Calculated properties

PBE+D3(BJ) gives Sn₃S₅Se [P3m1] (biaxially strained by -0.75% in the (0001) plane) a cell length a of 3.669 Å, a c of 17.62 Å, a ρ of 4.813 g/cm3, a ⟨d_NN⟩ of 2.594 Å, a shortest Sn–neighbor distance in the first coordination shell of 2.582 Å and a longest Sn–neighbour distance in the first coordination sphere of 2.680 Å.
DFT-LDA gives BeGeAs₂ [R3m] a cell length a of 3.792 Å, a c of 18.48 Å, a ρ of 5.012 g/cm3 and a ⟨d_NN⟩ of 2.276 Å.